r²SCAN+U predicts that CuNi2GeO6 in R3 has a C11 of 338 GPa, a C12 of 164 GPa, a C13 of 141 GPa, a C33 of 314 GPa, a C44 of 76.4 GPa and a C14 of 2.1 GPa.
r²SCAN+rVV10 gives K3NdAs2S8 in C2/c a C46 of 0.2 GPa.